First-principles data

GGA-PBEsol gives YRu2GeC (space group #63) a shear modulus of elasticity of 71 GPa and an E-modulus of 189 GPa.